| Compound | System | Functional | Remark | E(adsorbed products) − E(separated reactants) [eV] |
|---|---|---|---|---|
| bare C54-TiSi2(001) | reaction Hf(NMe2)4 → Hf(NMe2)3* + NMe2* (Hf(NMe2)4 = tetrakis(dimethylamido)hafnium) at a full inhibitor layer of pyridine (bound by pyridine → C5H4N* + H*; 3.8 per nm²), 1.57 nm² cell | r2SCAN+rVV10 | not checked against measurements; the inhibitors move aside, over an unknown barrier; the slab has a lower form | 0.90 |
| clean TiN(100) | reaction pyridine → C5H4N* + H* (by C-H scission, on the surface's metal atoms), 1.16 nm² cell | r2SCAN+rVV10 | not checked against measurements; its electronic state is in doubt | -0.69 |